Simulation summary

F_O in amorphous In-Ga-Zn-O (In:Ga:Zn = 2:1:3), at an O site originally bonded to Ga at 1.84 Å, Zn at 2.00 Å, Ga at 2.15 Å, In at 2.18 Å; DD-PBE0 (remark: a learned potential made the glass; not checked against measurements; one site in one model); reaction energy Er for occupying the vacant O site from ½F2 (charge state going from 0 to +1, electron chemical potential at the CBM, negative if downhill) -4.05 eV; reaction energy Er for occupying the vacant O site from ½F2 (charge state going from +2 to +1, electron chemical potential at the CBM, negative if downhill) -4.51 eV
one Se atom on free-standing monolayer h-BN with a single N vacancy, the relaxed defect's two sides differ, and one is called the upper; transition-state theory on HSE06-D3(BJ) on r2SCAN+rVV10 geometries (remark: not checked against measurements; only between two bound sites, not for getting free; leaving the opening costs more; rough, by a factor of ten or more; no tunnelling); log10 of the rate of crossing the barrier through the sheet in s⁻¹ (from where it lands from above, 25 °C) -43.0; log10 of the rate of crossing the barrier through the sheet in s⁻¹ (from where it lands from above, 400 °C) -12.2